compound; symmetry; method; remark; energy of mixing from U4B3C5 and Ce4B3C5 in the Pmm2 structure [meV/atom]
Ce₂U₂B₃C₅; Pmm2, #25; hybrid DFT (HSE06); doubtful: it includes the strain energy of another functional's geometry; -9.282